At the DFT-r2SCAN level, a Zn atom (bonded to 4 O; 3.43 Å from the defect) at an O vacancy holding two H (charge 0; as two H on metals; the missing O was bonded to 1 In and 2 Ga; nearest metals Ga at 1.6 Å, In at 2.2 Å, Ga at 2.5 Å, Zn at 2.9 Å and Ga at 3.6 Å) in amorphous InGaZnO4 of low density (5.53 g/cm³) (remark: such values missed their lab check; a learned potential made the glass) shows a nuclear quadrupole coupling constant C_Q of ⁶⁷Zn of 14.5 MHz and a quadrupolar asymmetry parameter η<sub>Q</sub> of 0.51.